Calculated properties

With r2SCAN+rVV10, we obtain for the (101) surface of Cs2PdBr4F2 in I4/mmm a surface energy of 0.13 J/m2.

Calculations on the (11-21) face of KPd3In2 in P6/mmm, #191 with r2SCAN yield a surface energy of 0.89 J/m2.

With r2SCAN, we obtain for the (20-25) face of Nd3YTi4O14 in R-3m, #166 a surface energy of 1.13 J/m2.

Calculations on the (102) surface of Ba2RhTaO6 in P4/mmm with r2SCAN yield a surface energy of 1.32 J/m2.

With PBE, we obtain for the (111) face of thallium monosulfide in Fm-3m, #225 (terminated at a different atomic plane) a surface energy of 0.15 J/m2.

Calculations on the (110) surface of half-Heusler LuPdSb in F-43m with r2SCAN+rVV10 yield a surface energy of 1.51 J/m2.

With r2SCAN+rVV10, we obtain for the (001) face of Hf2GaSb3 in P-4m2, #115 a surface energy of 1.06 J/m2.

With r2SCAN, we obtain for the (100) face of CoAl3O6 in Pc, #7 (without spin polarization) a surface energy of 1.97 J/m2.

Calculations on the (100) face of Sc3PbH in Pm-3m, #221 with r2SCAN+rVV10 yield a surface energy of 1.23 J/m2.

With r2SCAN, we obtain for the (311) face of Er2Pt in Fm-3m, #225 a surface energy of 1.19 J/m2.

Calculations on the (211) face of YTaON2 in Cc, #9 with r2SCAN yield a surface energy of 1.77 J/m2.

With PBE, we obtain for the (310) face of Y2Ru in I4/mcm, #140 a surface energy of 1.04 J/m2.

With r2SCAN+rVV10, we obtain for the (021) surface of Au3In in Pmmn a surface energy of 0.92 J/m2.

With PBE, we obtain for the (10-10) face of niccolite (nickel arsenide) (without spin polarization) a surface energy of 0.77 J/m2.

With r2SCAN+rVV10, we obtain for the (021) face of zirconium disilicide in Cmcm, #63 a surface energy of 1.66 J/m2.

With PBE, we obtain for the (112) face of ScGa2 in Imma, #74 a surface energy of 0.97 J/m2.